Relaxed structures from a DFT study of these cases:
- an O vacancy with added N near the interface of amorphous Al2O3 on β-Ga2O3(-201)
- an O vacancy near the interface of amorphous Al2O3 on β-Ga2O3(-201)

They can include metastable forms and reference structures, such as a clean host or a free molecule. Learned potentials proposed many of the starting structures, and made any amorphous part.

A periodic cell (Al48Ga60NO161, charge +4, net moment 1 μB), relaxed in r2SCAN:
270
Lattice="10.5862 0 0 0.3246 10.5813 0 0 0 25.3893" pbc="T T T"
Al 0.469 9.896 0.034
Ga 3.659 6.659 0.224
Ga 5.959 8.552 0.24
Ga 10.019 2.308 0.332
Ga 1.726 4.283 0.456
Ga 7.826 0.169 0.849
O 5.463 6.851 0.766
O 8.436 3.055 0.939
O 3.395 4.875 0.867
O 7.626 9.031 1.035
O 4.839 9.961 0.986
O 9.606 0.53 1.125
O 1.007 2.733 1.129
O 0.424 5.543 1.096
O 6.095 3.998 1.197
O 8.411 5.998 1.182
O 3.825 1.93 1.293
O 2.617 7.727 1.281
O 10.487 8.525 1.33
O 1.845 10.452 1.32
O 6.523 1.335 1.48
Ga 6.428 5.846 2.084
Ga 4.29 3.796 2.193
Ga 3.17 9.268 2.247
Ga 2.065 1.632 2.292
Ga 1.062 7.212 2.258
Ga 8.702 8.065 2.277
Ga 7.189 2.87 2.543
Ga 5.04 0.81 2.59
Ga 9.375 5.135 2.625
Ga 10.872 10.135 2.653
O 7.122 7.342 3.144
O 2.726 3.226 3.21
O 4.931 5.326 3.19
O 3.306 0.355 3.312
O 7.677 4.59 3.325
O 9.889 6.819 3.315
O 5.439 2.563 3.412
O 2.062 6.038 3.416
O 4.316 8.17 3.379
O 1.498 8.852 3.425
O 9.231 9.549 3.396
O 0.609 1.114 3.478
O 8.338 1.763 3.545
O 10.48 3.917 3.45
O 6.465 10.199 3.54
Ga 3.759 6.512 4.011
Ga 1.608 4.384 4.089
Ga 5.989 8.493 4.085
Ga 7.769 0.133 4.228
Ga 9.988 2.284 4.184
Ga 3.173 0.524 5.221
Ga 7.526 4.772 5.238
Ga 9.73 6.918 5.239
Ga 5.339 2.67 5.29
Ga 1.36 8.976 5.297
O 4.892 0.947 5.701
O 7.072 3.07 5.721
O 9.259 5.197 5.654
O 0.851 7.284 5.728
O 3.066 9.416 5.731
O 2.025 1.735 5.949
O 4.172 3.876 5.947
O 1.438 4.497 5.926
O 6.376 5.986 5.916
O 3.637 6.622 5.881
O 8.554 8.109 5.93
O 5.832 8.707 5.928
O 7.661 0.291 6.032
O 9.844 2.413 6
O 10.749 10.195 5.959
Ga 0.473 1.153 7.006
Ga 2.638 3.269 6.993
Ga 10.259 4.156 7.005
Ga 4.823 5.401 6.964
Ga 1.873 6.248 6.983
Ga 7.015 7.505 6.99
Ga 4.071 8.361 6.982
Ga 9.202 9.62 7.026
Ga 6.225 10.498 7.022
Ga 8.074 2.048 7.055
O 9.293 0.796 8.015
O 6.505 1.473 8.008
O 0.888 2.913 7.994
O 8.692 3.604 7.995
O 3.065 5.031 7.983
O 0.302 5.686 7.978
O 5.252 7.121 7.985
O 2.494 7.795 7.957
O 7.432 9.241 8.005
O 4.679 9.908 7.979
O 1.522 0.068 8.191
O 3.7 2.195 8.187
O 5.871 4.325 8.191
O 8.065 6.423 8.183
O 10.251 8.527 8.194
Ga 3.207 0.522 8.775
Ga 5.364 2.668 8.813
Ga 7.542 4.778 8.822
Ga 9.743 6.866 8.799
Ga 1.353 8.977 8.778
Ga 9.166 0.912 9.884
Ga 0.754 3.047 9.864
Ga 2.95 5.147 9.854
Ga 5.143 7.241 9.862
Ga 7.322 9.354 9.878
O 0.283 1.356 10.405
O 2.462 3.464 10.399
O 4.64 5.572 10.437
O 6.837 7.668 10.424
O 9.017 9.801 10.413
O 3.095 0.645 10.622
O 7.991 2.113 10.625
O 10.145 4.242 10.579
O 1.792 6.337 10.639
O 9.623 6.998 10.649
O 3.972 8.451 10.575
O 1.224 9.101 10.624
O 6.155 10.569 10.601
O 5.259 2.779 10.666
O 7.422 4.893 10.678
Ga 1.327 0.278 11.627
Ga 6.448 1.519 11.643
Ga 0.193 5.766 11.627
Ga 2.425 7.887 11.617
Ga 4.615 9.972 11.606
Ga 3.501 2.4 11.658
Ga 8.62 3.655 11.651
Ga 5.663 4.519 11.722
Ga 7.843 6.622 11.727
Ga 10.053 8.734 11.667
O 1.96 1.8 12.636
O 2.867 9.611 12.646
O 10.682 10.279 12.629
O 4.716 1.164 12.698
O 4.081 3.955 12.685
O 6.286 6.046 12.733
O 0.668 7.526 12.747
O 8.502 8.158 12.672
O 7.478 0.437 12.842
O 9.657 2.576 12.824
O 6.887 3.296 12.762
O 1.197 4.661 12.774
O 9.066 5.401 12.764
O 5.642 8.899 12.837
O 3.436 6.872 12.899
Ga 9.181 0.889 13.328
Ga 0.773 2.985 13.349
Ga 2.856 5.192 13.274
Ga 7.332 9.335 13.399
Ga 5.127 7.256 13.477
Al 2.812 9.702 14.409
Al 4.676 1.194 14.484
Al 0.565 7.63 14.546
Al 6.87 3.361 14.559
Al 9.102 5.473 14.581
O 6.29 1.739 15.025
O 4.457 10.153 14.965
O 1.292 0.189 15.124
O 8.528 3.851 15.124
O 2.701 5.068 15.091
O 10.729 5.982 15.097
O 2.183 8.2 15.126
O 9.076 0.953 15.176
O 0.712 2.856 15.175
O 3.505 2.309 15.272
O 5.61 4.486 15.295
O 7.986 6.634 15.35
O 5.3 7.34 15.331
O 7.26 9.451 15.252
O 9.997 8.718 15.364
Al 3.915 3.985 15.774
Al 1.859 1.673 15.932
Al 6.406 6.066 16.001
Al 7.33 0.628 16.074
Al 10.529 10.307 16.121
Al 9.674 2.672 16.184
Al 5.579 9.021 16.159
Al 1.337 5.226 16.352
Al 8.487 8.235 16.384
Al 2.389 8.289 16.919
O 5.737 0.093 17.111
O 0.124 1.329 17.099
O 8.028 2.167 17.124
O 10.657 4.142 17.183
O 8.782 10.109 17.189
O 3.063 4.283 17.318
O 1.552 6.764 17.328
O 6.757 7.992 17.335
O 3.983 9.046 17.262
O 6.901 5.165 17.45
O 1.07 9.406 17.439
O 2.642 1.041 17.481
O 9.333 7.153 17.709
Al 4.137 0.161 17.869
Al 1.139 0.394 18.212
Al 7.189 3.347 18.227
O 5.397 3.156 18.395
Al 8.196 5.938 18.358
Al 0.373 7.413 18.645
Al 7.899 0.396 18.701
Al 4.004 4.176 18.759
Al 10.343 4.144 18.9
O 8.596 4.277 18.974
Al 6.642 8.24 19.1
O 7.019 1.788 19.423
O 4.416 0.536 19.606
O 0.224 5.762 19.571
O 2.148 7.922 19.625
O 4.304 5.652 19.675
O 4.966 8.419 19.736
O 7.639 9.557 19.678
O 9.239 0.671 19.836
O 7.477 6.768 19.755
O 1.179 0.187 19.901
O 0.496 2.903 19.908
O 10.34 8.576 19.897
Al 5.296 2.238 20.057
O 3.512 3.089 20.081
Al 3.667 7.232 20.11
Al 4.405 9.821 20.744
Al 1.286 9.087 20.822
Al 9.093 9.483 20.849
Al 0.05 1.3 20.891
Al 1.978 3.13 20.852
O 6.014 3.908 20.969
Al 0.384 5.839 21.315
Al 5.118 5.412 21.365
Al 8.015 6.47 21.418
O 1.706 4.686 21.744
O 2.932 9.479 21.746
O 5.45 1.653 21.793
O 4.144 6.936 21.816
O 9.289 5.221 21.858
O 10.699 10.217 21.864
O 1.593 1.838 21.958
O 0.933 7.351 22.015
O 8.691 7.998 21.959
O 5.519 9.482 22.096
O 6.468 6.342 22.213
O 8.24 10.504 22.193
O 9.487 2.144 22.271
Al 6.26 0.243 22.393
Al 5.755 3.228 22.614
O 4.409 4.43 22.821
Al 5.503 7.777 22.828
Al 8.983 3.724 22.884
Al 9.378 0.486 23.107
Al 2.741 4.768 23.198
Al 3.118 9.418 23.533
O 7.284 3.617 23.567
Al 1.759 1.752 23.676
Al 0.993 7.376 23.746
Al 8.656 8.314 23.703
O 6.897 8.278 24.013
O 3.06 0.54 24.122
N 6.108 0.828 24.227
O 2.154 3.406 24.188
O 2.234 6.139 24.24
O 4.3 8.207 24.204
O 9.87 7.018 24.266
O 1.562 8.958 24.27
O 9.543 9.705 24.336
O 0.2 1.109 24.353
O 5.404 2.163 24.375
O 9.852 4.092 24.424
O 7.46 1.151 24.608
Al 4.333 0.897 25.338
Al 6.942 3.019 25.276
Al 9.633 5.625 25.316

A periodic cell (Al48Ga60NO161, charge +3, net moment 2 μB), relaxed in r2SCAN:
270
Lattice="10.5862 0 0 0.3246 10.5813 0 0 0 25.3893" pbc="T T T"
Al 9.583 5.774 0.064
Al 0.472 9.937 0.084
Ga 5.929 8.64 0.196
Ga 3.652 6.686 0.271
Ga 7.674 0.134 0.383
Ga 1.689 4.33 0.398
Ga 9.903 2.372 0.608
O 6.903 1.776 0.917
O 3.374 4.882 0.852
O 5.406 6.963 0.876
O 9.446 0.609 0.999
O 1.04 2.724 1.051
O 0.429 5.599 1.128
O 7.536 9.112 1.093
O 4.751 10.002 1.062
O 3.896 1.905 1.297
O 6.071 4.192 1.304
O 8.381 6.266 1.268
O 2.562 7.744 1.291
O 10.463 8.599 1.35
O 1.786 10.482 1.336
O 8.828 3.558 1.468
Ga 4.269 3.862 2.235
Ga 6.383 5.982 2.204
Ga 3.154 9.292 2.216
Ga 2.04 1.65 2.284
Ga 1.027 7.219 2.311
Ga 8.644 8.079 2.256
Ga 7.272 2.986 2.49
Ga 4.888 0.827 2.564
Ga 9.351 5.065 2.622
Ga 10.82 10.12 2.688
O 2.729 3.234 3.209
O 7.085 7.442 3.239
O 5.511 2.534 3.32
O 4.879 5.374 3.262
O 9.891 6.805 3.326
O 3.209 0.392 3.352
O 0.523 1.156 3.409
O 7.618 4.714 3.408
O 4.269 8.238 3.419
O 1.474 8.868 3.448
O 9.199 9.548 3.428
O 6.431 10.318 3.445
O 8.306 1.814 3.546
O 2.068 6.061 3.454
O 10.521 3.963 3.577
Ga 1.639 4.405 4.138
Ga 3.735 6.58 4.066
Ga 5.945 8.618 4.081
Ga 7.744 0.184 4.184
Ga 9.961 2.326 4.206
Ga 5.365 2.68 5.233
Ga 9.744 6.916 5.228
Ga 3.159 0.541 5.258
Ga 7.533 4.806 5.29
Ga 1.365 8.976 5.32
O 4.893 0.968 5.676
O 7.076 3.091 5.733
O 9.264 5.215 5.723
O 0.86 7.287 5.761
O 3.067 9.429 5.765
O 4.197 3.875 5.934
O 3.643 6.651 5.929
O 5.843 8.764 5.928
O 7.66 0.298 6.004
O 2.011 1.759 5.955
O 9.84 2.417 6.025
O 1.475 4.517 5.976
O 6.375 6.012 5.962
O 8.578 8.105 5.953
O 10.763 10.209 5.965
Ga 0.474 1.163 7.025
Ga 2.658 3.282 7.007
Ga 10.271 4.168 7.04
Ga 4.834 5.408 6.983
Ga 1.883 6.259 7.029
Ga 7.033 7.526 6.999
Ga 4.077 8.378 7.018
Ga 9.212 9.623 7.014
Ga 6.236 10.512 7.012
Ga 8.082 2.056 7.057
O 9.298 0.793 8.018
O 6.516 1.477 8.001
O 0.9 2.915 8.014
O 8.703 3.603 8.018
O 3.099 5.035 8.01
O 0.325 5.687 8.022
O 5.272 7.153 8.002
O 2.506 7.807 7.994
O 7.447 9.257 8.006
O 4.691 9.934 7.985
O 1.534 0.074 8.202
O 3.716 2.198 8.185
O 5.888 4.331 8.199
O 8.081 6.436 8.204
O 10.263 8.537 8.206
Ga 3.216 0.533 8.793
Ga 5.381 2.671 8.812
Ga 7.558 4.789 8.832
Ga 9.759 6.875 8.823
Ga 1.359 8.987 8.805
Ga 9.2 0.901 9.89
Ga 0.793 3.035 9.887
Ga 2.989 5.14 9.893
Ga 5.18 7.246 9.881
Ga 7.353 9.355 9.881
O 0.318 1.339 10.412
O 2.505 3.447 10.406
O 4.688 5.569 10.438
O 6.878 7.669 10.429
O 9.051 9.792 10.419
O 3.119 0.639 10.638
O 8.038 2.111 10.626
O 10.214 4.235 10.628
O 1.823 6.333 10.649
O 4.001 8.439 10.606
O 1.252 9.089 10.649
O 6.185 10.569 10.603
O 5.293 2.768 10.662
O 7.471 4.889 10.685
O 9.664 6.982 10.674
Ga 6.485 1.52 11.64
Ga 4.643 9.975 11.619
Ga 1.355 0.268 11.652
Ga 3.536 2.399 11.683
Ga 8.671 3.649 11.661
Ga 5.703 4.516 11.726
Ga 0.265 5.753 11.685
Ga 7.897 6.614 11.732
Ga 2.459 7.858 11.654
Ga 10.089 8.723 11.683
O 10.71 10.271 12.645
O 4.746 1.154 12.712
O 1.993 1.792 12.657
O 6.935 3.276 12.737
O 4.136 3.941 12.675
O 6.332 6.048 12.719
O 8.536 8.156 12.673
O 2.888 9.594 12.66
O 7.522 0.44 12.832
O 9.718 2.574 12.837
O 1.31 4.665 12.847
O 9.121 5.382 12.783
O 0.694 7.505 12.77
O 5.68 8.897 12.82
O 3.467 6.824 12.929
Ga 9.22 0.895 13.34
Ga 0.828 2.993 13.389
Ga 5.159 7.256 13.45
Ga 7.366 9.34 13.384
Ga 2.975 5.135 13.46
Al 2.818 9.689 14.424
Al 4.696 1.178 14.508
Al 6.892 3.342 14.528
Al 9.148 5.432 14.605
Al 0.583 7.582 14.575
O 4.474 10.121 14.949
O 6.322 1.722 15.023
O 1.319 0.19 15.147
O 8.542 3.809 15.117
O 0.201 5.918 15.113
O 2.199 8.173 15.119
O 9.102 0.966 15.185
O 0.762 2.878 15.223
O 5.67 4.484 15.21
O 7.281 9.459 15.229
O 3.553 2.279 15.333
O 2.894 5.008 15.269
O 8.022 6.627 15.306
O 5.333 7.339 15.297
O 10.007 8.703 15.354
Al 6.432 6.032 15.895
Al 1.904 1.677 15.965
Al 7.336 0.596 16.08
Al 4.082 3.857 16.088
Al 5.581 9.013 16.132
Al 10.509 10.292 16.136
Al 9.675 2.656 16.207
Al 1.372 5.082 16.419
Al 8.482 8.243 16.365
Al 2.4 8.211 16.903
O 5.704 0.068 17.086
O 0.151 1.285 17.122
O 8.018 2.128 17.18
O 10.482 4.109 17.177
O 8.783 10.134 17.195
O 1.547 6.704 17.325
O 6.773 8.037 17.286
O 3.98 8.994 17.263
O 2.659 4.109 17.434
O 6.922 5.203 17.378
O 1.066 9.319 17.417
O 2.679 0.984 17.497
O 5.107 3.452 17.684
O 9.328 7.147 17.663
Al 4.151 0.099 17.917
Al 6.979 3.382 18.091
Al 1.19 0.286 18.154
Al 8.198 5.928 18.319
Al 0.341 7.376 18.591
Al 7.863 0.625 18.712
Al 3.82 4.071 18.721
Al 10.203 4.069 18.893
O 8.456 4.255 18.996
Al 6.648 8.323 19.025
O 6.662 1.931 19.23
O 10.7 5.708 19.532
O 2.143 7.798 19.631
O 7.59 9.671 19.626
O 4.401 0.443 19.686
O 4.235 5.522 19.657
O 7.467 6.846 19.657
O 4.97 8.355 19.708
O 1.314 0.021 19.834
O 0.455 2.812 19.834
O 9.208 0.677 19.873
O 10.332 8.509 19.89
O 3.484 2.942 20.064
Al 3.686 7.148 20.061
Al 5.246 2.048 20.297
Al 0.166 1.098 20.64
Al 9.069 9.566 20.724
Al 1.903 3.102 20.812
Al 1.306 8.95 20.801
Al 4.445 9.702 20.805
O 5.837 3.707 21.06
Al 5.042 5.295 21.34
Al 0.309 5.87 21.258
Al 7.946 6.597 21.304
O 1.599 4.67 21.666
O 4.124 6.875 21.777
O 2.936 9.402 21.773
O 10.724 10.185 21.803
O 1.407 1.829 21.926
O 9.185 5.397 21.851
O 8.628 8.075 21.923
O 5.446 1.466 22.019
O 0.905 7.341 22.016
O 6.44 6.236 22.097
O 5.576 9.325 22.122
O 8.249 10.498 22.243
O 8.949 2.629 22.36
Al 6.255 0.063 22.715
Al 5.491 3.134 22.782
O 4.228 4.441 22.753
Al 5.463 7.638 22.834
Al 8.598 4.272 23.098
Al 9.482 0.19 23.161
Al 2.588 4.765 23.151
N 8.637 1.941 23.387
Al 3.077 9.387 23.558
Al 1.717 1.694 23.657
O 6.979 3.869 23.731
Al 8.562 8.207 23.685
Al 0.951 7.355 23.752
O 6.866 7.95 24.047
O 3.045 0.512 24.088
O 1.993 3.399 24.118
O 4.246 8.144 24.215
O 0.245 0.896 24.268
O 2.133 6.097 24.253
O 9.839 7.06 24.274
O 1.49 8.939 24.275
O 5.023 2.486 24.42
O 9.328 9.659 24.444
O 6.044 0.044 24.511
O 9.644 4.317 24.483
Al 4.449 0.948 25.175
Al 6.365 3.191 25.281

A periodic cell (Al48Ga60NO161, charge +1), relaxed in r2SCAN:
270
Lattice="10.5862 0 0 0.3246 10.5813 0 0 0 25.3893" pbc="T T T"
Al 9.601 5.813 0.018
Ga 5.976 8.695 0.141
Al 0.468 9.94 0.056
Ga 3.671 6.687 0.246
Ga 7.775 0.204 0.316
Ga 9.813 2.31 0.447
Ga 1.651 4.283 0.432
O 3.358 4.878 0.803
O 5.439 6.981 0.81
O 0.959 2.696 1.046
O 7.597 9.141 1.021
O 9.547 0.496 1.147
O 0.425 5.6 1.129
O 4.758 9.998 1.071
O 6.684 1.54 1.206
O 3.868 1.935 1.241
O 6.162 4.1 1.214
O 8.378 6.241 1.23
O 2.602 7.736 1.291
O 10.483 8.533 1.322
O 1.835 10.467 1.312
O 8.839 3.485 1.532
Ga 4.312 3.82 2.115
Ga 6.432 5.95 2.091
Ga 2.058 1.641 2.229
Ga 8.662 8.09 2.204
Ga 3.199 9.318 2.178
Ga 1.039 7.228 2.28
Ga 5.044 0.846 2.425
Ga 7.268 2.963 2.509
Ga 9.366 5.021 2.57
Ga 10.814 10.153 2.638
O 2.739 3.253 3.148
O 4.903 5.364 3.154
O 7.095 7.437 3.18
O 3.3 0.419 3.298
O 5.496 2.562 3.335
O 9.89 6.774 3.302
O 7.627 4.715 3.403
O 4.275 8.24 3.423
O 1.476 8.88 3.416
O 0.6 1.129 3.461
O 2.073 6.076 3.455
O 9.238 9.497 3.46
O 6.444 10.312 3.49
O 8.314 1.811 3.611
O 10.53 3.978 3.611
Ga 3.772 6.556 3.996
Ga 5.965 8.603 4.04
Ga 1.666 4.402 4.098
Ga 7.777 0.151 4.166
Ga 9.998 2.312 4.166
Ga 3.189 0.548 5.166
Ga 5.375 2.676 5.206
Ga 9.753 6.915 5.174
Ga 7.55 4.804 5.256
Ga 1.377 8.984 5.263
O 4.893 0.984 5.715
O 9.263 5.234 5.75
O 7.071 3.107 5.762
O 0.855 7.308 5.761
O 3.067 9.458 5.757
O 4.217 3.874 5.938
O 3.663 6.644 5.89
O 5.855 8.752 5.914
O 7.678 0.288 6.005
O 2.054 1.747 5.957
O 9.866 2.416 6.011
O 1.498 4.519 5.957
O 6.395 6.003 5.962
O 8.598 8.09 5.961
O 10.785 10.199 5.979
Ga 0.501 1.16 6.991
Ga 8.103 2.05 7.028
Ga 2.679 3.277 6.982
Ga 10.29 4.165 7.006
Ga 4.847 5.41 6.96
Ga 1.899 6.26 6.981
Ga 7.046 7.522 6.977
Ga 4.093 8.382 6.965
Ga 9.229 9.617 6.995
Ga 6.25 10.511 6.988
O 9.315 0.794 8.011
O 6.544 1.467 8.014
O 0.92 2.917 8.002
O 8.73 3.592 8.024
O 3.112 5.043 7.997
O 0.35 5.681 8.018
O 5.278 7.152 7.989
O 2.527 7.805 7.974
O 7.456 9.252 8
O 4.712 9.92 7.989
O 1.539 0.087 8.217
O 3.723 2.212 8.205
O 5.892 4.342 8.213
O 8.083 6.444 8.22
O 10.267 8.545 8.223
Ga 3.234 0.531 8.767
Ga 5.402 2.668 8.794
Ga 7.576 4.782 8.811
Ga 9.776 6.869 8.799
Ga 1.377 8.984 8.778
Ga 9.204 0.911 9.867
Ga 0.797 3.044 9.861
Ga 2.99 5.152 9.866
Ga 5.18 7.255 9.853
Ga 7.356 9.363 9.862
O 0.314 1.358 10.417
O 2.499 3.468 10.411
O 4.682 5.588 10.442
O 6.87 7.685 10.434
O 9.046 9.809 10.425
O 3.126 0.644 10.627
O 8.046 2.113 10.634
O 10.222 4.238 10.632
O 4.01 8.443 10.612
O 1.259 9.094 10.637
O 6.193 10.573 10.609
O 5.3 2.776 10.656
O 7.476 4.894 10.677
O 1.831 6.339 10.655
O 9.67 6.988 10.664
Ga 1.36 0.277 11.632
Ga 6.489 1.526 11.636
Ga 2.463 7.868 11.649
Ga 4.647 9.983 11.614
Ga 3.538 2.408 11.665
Ga 8.675 3.655 11.654
Ga 5.706 4.525 11.709
Ga 0.268 5.761 11.677
Ga 7.899 6.623 11.714
Ga 10.092 8.731 11.665
O 1.995 1.802 12.649
O 10.715 10.278 12.637
O 4.744 1.164 12.708
O 6.935 3.286 12.735
O 4.139 3.949 12.671
O 6.335 6.056 12.715
O 8.539 8.164 12.669
O 2.887 9.604 12.66
O 7.522 0.448 12.84
O 9.717 2.584 12.843
O 9.122 5.396 12.777
O 0.692 7.519 12.771
O 5.683 8.91 12.829
O 1.307 4.678 12.853
O 3.467 6.839 12.938
Ga 9.224 0.899 13.336
Ga 0.83 3.001 13.384
Ga 5.165 7.265 13.448
Ga 7.372 9.345 13.392
Ga 2.978 5.145 13.454
Al 2.809 9.706 14.425
Al 4.687 1.189 14.504
Al 6.887 3.355 14.525
Al 9.141 5.454 14.596
Al 0.572 7.603 14.576
O 4.465 10.134 14.945
O 6.312 1.736 15.015
O 1.312 0.218 15.136
O 8.539 3.832 15.103
O 0.192 5.937 15.111
O 2.184 8.194 15.128
O 9.098 0.973 15.183
O 0.755 2.905 15.222
O 5.666 4.498 15.207
O 7.279 9.469 15.239
O 3.544 2.294 15.328
O 2.891 5.029 15.267
O 8.018 6.643 15.31
O 5.336 7.351 15.299
O 9.996 8.72 15.365
Al 6.431 6.043 15.9
Al 1.891 1.7 15.97
Al 7.326 0.624 16.094
Al 4.072 3.871 16.088
Al 5.577 9.025 16.142
Al 10.505 10.313 16.142
Al 9.657 2.682 16.21
Al 1.358 5.098 16.422
Al 8.474 8.258 16.391
Al 2.375 8.233 16.92
O 5.685 0.087 17.073
O 0.141 1.317 17.12
O 7.998 2.17 17.14
O 10.469 4.131 17.187
O 8.767 10.16 17.212
O 1.523 6.721 17.332
O 6.765 8.051 17.31
O 3.965 9.009 17.253
O 2.638 4.108 17.419
O 6.919 5.214 17.379
O 1.06 9.368 17.404
O 2.665 1.002 17.496
O 5.086 3.471 17.676
O 9.32 7.155 17.678
Al 4.137 0.109 17.914
Al 6.963 3.383 18.091
Al 1.171 0.323 18.17
Al 8.197 5.925 18.334
Al 0.33 7.379 18.642
Al 3.789 4.067 18.721
Al 7.832 0.59 18.758
Al 10.189 4.074 18.908
O 8.442 4.241 18.989
Al 6.64 8.286 19.07
O 6.632 1.916 19.202
O 4.175 5.527 19.639
O 10.664 5.716 19.566
O 2.106 7.825 19.609
O 4.377 0.441 19.673
O 7.473 6.81 19.682
O 4.938 8.34 19.693
O 7.575 9.649 19.652
O 1.283 0.04 19.844
O 0.431 2.82 19.85
O 9.161 0.718 19.91
O 10.314 8.564 19.887
O 3.442 2.927 20.044
Al 3.637 7.149 20.068
Al 5.227 2.058 20.302
Al 0.135 1.088 20.677
Al 1.884 3.099 20.836
Al 1.268 8.961 20.827
Al 9.041 9.559 20.804
Al 4.411 9.697 20.788
O 5.799 3.718 21
Al 4.994 5.294 21.331
Al 0.258 5.823 21.314
Al 7.937 6.491 21.351
O 1.584 4.661 21.684
O 4.062 6.869 21.771
O 2.903 9.409 21.758
O 10.648 10.246 21.845
O 1.37 1.836 21.944
O 9.16 5.219 21.864
O 8.654 7.993 21.888
O 5.436 1.483 22.001
O 6.37 6.258 22.042
O 0.874 7.334 21.99
O 5.538 9.325 22.085
O 8.184 10.448 22.299
Al 6.193 0.061 22.733
O 4.201 4.409 22.725
Al 5.532 3.168 22.791
Al 5.452 7.644 22.819
Al 9.369 0.424 23.192
O 8.789 2.181 23.174
Al 8.657 4.007 23.161
Al 2.583 4.765 23.177
O 6.958 3.996 23.628
Al 8.588 8.277 23.641
Al 3.091 9.404 23.554
Al 1.7 1.698 23.683
Al 0.96 7.381 23.734
O 6.89 7.966 23.981
O 3.054 0.536 24.06
O 2.003 3.394 24.13
O 2.14 6.128 24.221
O 9.852 7.101 24.243
O 4.248 8.151 24.181
O 0.246 0.921 24.304
O 1.518 8.95 24.26
O 5.183 2.446 24.415
O 9.4 9.688 24.4
O 9.728 4.358 24.479
O 6.245 10.536 24.495
N 8.282 1.949 24.635
Al 4.469 0.969 25.149
Al 6.672 3.014 25.195
